Simulation summary

When ordered VS0.5Se1.5 [No. 156] (lattice parameters set to Nb2SSe3 values) is calculated with PBE+D3(BJ), the mean distance to the nearest neighbour is 2.475 Å and the mean distance from the V site to its 6 nearest neighbours is 2.487 Å.